compound; symmetry; case; theory; remark; calculated band gap [eV]; lab value
In2GaTe2S; P4mm; at 2 GPa; TM; -; 0.00; -
ordered YSc0.5Al0.5N2; #12; -; LDA (VWN); -; 0.18; -
HgCoC4N4Se4; #82; (001) plane strained biaxially by +1.6%, remaining dimensions unchanged; HISS; doubtful: the k-points may have missed a band edge, or a crossing of bands; 3.76; -
C4Si; R3m; -; mBJ; -; 2.42; -
magnesium cadmium zinc sulfide MgCd2Zn3S6; #156; P3m1 ordering, 29% unlike pairs; HSE06 hybrid DFT; -; 2.53; -
InGa5AsBi5; #156; -; HSE06 hybrid DFT; -; 0.00; -
rock-salt SnAs; Fm-3m; -; SCAN+rVV10; -; 0.00; -
Ag2InAsSe4; I-4; -; PBE0; -; 2.02; -
In6BAs7; #160; -; HSE06 hybrid DFT; -; 0.00; -
YZnPSe; #166; in the YZnPS lattice; DFT-LDA; -; 0.58; -
C2H12F6N6Ti; #12; (001) plane strained biaxially by +2.4%, remaining dimensions unchanged; GW (G0W0@r2SCAN); -; 7.44; -
ordered GaSe0.25S0.75; #8; -; MGGAC; -; 2.18; -
FeNiAl2; P4/mmm; -; DFT-LDA; -; 0.00; -
hafnium tantalum tungsten carbide Hf2TaWC4; #12; -; r2SCAN meta-GGA; -; 0.00; -
In3Te4; R-3m; +6.75% shear strain between [11-20] and [0001]; rVV10; -; 0.00; -
Be2Cd3Se4Te; #44; -; r2SCAN meta-GGA; -; 1.06; -
C4HN5; #14; +1.5% [100] uniaxial strain, lateral dimensions fixed; HSE06+D3(BJ); -; 5.22; -
TiVFeCo; F-43m; -1.6% biaxial strain in the (001) plane; r2SCAN meta-GGA; -; 0.00; -
intermetallic Ni2AuAl4; #166; -; DFT-LDA; -; 0.00; -
CBrN; #59; +1.6% (010) biaxial strain; rVV10; -; 4.42; -
ZrTiSi2Se2; P4mm; -; HSE06 hybrid DFT; -; 0.00; -
intermetallic Ir4PtNi; #6; -; HSEsol; -; 0.00; -
As2Se3; C2/m; -1% uniaxial strain along [010]; HSE06+D3; -; 1.06; unstrained As2Se3 (amorphous): optical gap 1.76 eV (Tauc plot)
In2Al3AsBi4; #160; -; r2SCAN-L; -; 0.00; -